Calculated properties

[PET-OMAD-S+D3(BJ) (machine-learned potential)] CBr4N2S3 (Pna21), P = 3 GPa: lowest ω_opt(Γ) (< 0 if imaginary) = 42.52 1/cm
[MACE-MPA-0 (machine-learned potential)] DyCuNiGe2 (dysprosium copper nickel germanide) (I-4m2): lowest ω_opt(Γ) (< 0 if imaginary) = 56.04 1/cm
[MACE-MPA-0 (machine-learned potential)] Re3MoO12 (rhenium molybdenum oxide) (Pmmm): lowest ω_opt(Γ) (< 0 if imaginary) = -69.84 1/cm
[PET-OMAD-S+D3(BJ) (machine-learned potential)] C6H4BCl3N2Se (C2/m): lowest ω_opt(Γ) (< 0 if imaginary) = 48.06 1/cm
[SevenNet-0 (machine-learned potential)] Sc6LuGaO (scandium lutetium gallium oxide) (F-43m): lowest ω_opt(Γ) (< 0 if imaginary) = -313.8 1/cm
[GGA-PBEsol] InSe (indium(II) selenide), 2D sheet: lowest ω_opt(Γ) (< 0 if imaginary) = 36.38 1/cm
[GGA-PBEsol] KCNS (Pbcm), uniaxial strain ∥ [100]: +1%: lowest ω_opt(Γ) (< 0 if imaginary) = 63.40 1/cm, average high-frequency dielectric constant = 2.950, orientationally averaged refractive index in the long-wavelength limit = 1.718; vs lab value: unstrained KCNS (Pbcm): refractive index 1.66 (at 589 nm)
[HSE] SrPdIrAl5 intermetallic (Imm2): lowest ω_opt(Γ) (< 0 if imaginary) = 73.67 1/cm
[MACE-MPA-0 (machine-learned potential)] Ni8Zn intermetallic (I4/mmm): lowest ω_opt(Γ) (< 0 if imaginary) = 152.9 1/cm
[GGA-PBEsol] NaBaCdP (sodium barium cadmium phosphide) (P4/nmm): lowest ω_opt(Γ) (< 0 if imaginary) = 30.91 1/cm
[CHGNet 0.3.0 (machine-learned potential)] V2Ti2O7 (Fd-3m): lowest ω_opt(Γ) (< 0 if imaginary) = -217.2 1/cm
[GGA-PBEsol] KRbBrI (P4/mmm): lowest ω_opt(Γ) (< 0 if imaginary) = 27.79 1/cm, average high-frequency dielectric constant = 2.749, orientationally averaged refractive index in the long-wavelength limit = 1.658, birefringence Δn (n_e − n_o) = -0.001
[EAM (force field)] TaW4Mo5 intermetallic (P4/mmm): lowest ω_opt(Γ) (< 0 if imaginary) = 59.46 1/cm
[MACE-MPA-0 (machine-learned potential)] Sr2SiO4 (distrontium silicate) (I4/mmm): lowest ω_opt(Γ) (< 0 if imaginary) = 140.9 1/cm
[PET-OMAD-S (machine-learned potential)] Sc3Sn2N4 (R-3m): lowest ω_opt(Γ) (< 0 if imaginary) = -78.65 1/cm
[SevenNet-l3i5 (machine-learned potential)] RhBi2 (C2/m): lowest ω_opt(Γ) (< 0 if imaginary) = 51.09 1/cm
[r2SCAN+D3(BJ)] CS14 (R-3m), P = 3 GPa: lowest ω_opt(Γ) (< 0 if imaginary) = 37.38 1/cm
[SevenNet-l3i5 (machine-learned potential)] LiEuTeF (P4/nmm): lowest ω_opt(Γ) (< 0 if imaginary) = 50.00 1/cm
[MACE-MPA-0 (machine-learned potential)] AgCu2GaTe4 (silver copper gallium telluride) (I-42m): lowest ω_opt(Γ) (< 0 if imaginary) = 46.98 1/cm
[GGA-PBEsol] TiPd2O6 (titanium palladium oxide) (P-31m): lowest ω_opt(Γ) (< 0 if imaginary) = 197.0 1/cm
[GGA-PBEsol] SrCu2NiF8 (strontium copper nickel fluoride) (P2/m) (remark: not the ground state): lowest ω_opt(Γ) (< 0 if imaginary) = -201.8 1/cm
[DFT-LDA] RuCo2NiGe2 (ruthenium cobalt nickel germanide) (P3m1): lowest ω_opt(Γ) (< 0 if imaginary) = 108.4 1/cm
[PET-OMat-S (machine-learned potential)] MoCo4Ga3 intermetallic (P4/mmm): lowest ω_opt(Γ) (< 0 if imaginary) = 89.77 1/cm
[GGA-PBEsol] PdSrS2O (Cmcm): lowest ω_opt(Γ) (< 0 if imaginary) = -97.09 1/cm
[GGA-PBEsol] CoRhAs2 (cobalt rhodium arsenide) (Pmn21): lowest ω_opt(Γ) (< 0 if imaginary) = 95.31 1/cm
[GGA-PBEsol] Co3PdNi2 intermetallic (P2/m): lowest ω_opt(Γ) (< 0 if imaginary) = 109.3 1/cm
[GGA-PBEsol] MgErCu2 intermetallic (Fm-3m) (remark: not the ground state): lowest ω_opt(Γ) (< 0 if imaginary) = 84.49 1/cm
[MACE-MPA-0 (machine-learned potential)] TaMnRh6 intermetallic (P4/mmm): lowest ω_opt(Γ) (< 0 if imaginary) = 104.2 1/cm
[PET-OMat-S (machine-learned potential)] LaZrP2 (lanthanum zirconium phosphide) (R-3m): lowest ω_opt(Γ) (< 0 if imaginary) = 117.4 1/cm
[PET-OMat-S (machine-learned potential)] Sr2V2O7 (distrontium divanadate) (C2/m): lowest ω_opt(Γ) (< 0 if imaginary) = 71.00 1/cm
[HSE] VIrCoGe (vanadium iridium cobalt germanide) (P4mm): lowest ω_opt(Γ) (< 0 if imaginary) = 94.56 1/cm
[EAM (force field)] Al3Mo5 intermetallic (Imm2) (remark: doubtful: it relaxed to a cell whose proportions differ from the given one's by over 8%): lowest ω_opt(Γ) (< 0 if imaginary) = 83.22 1/cm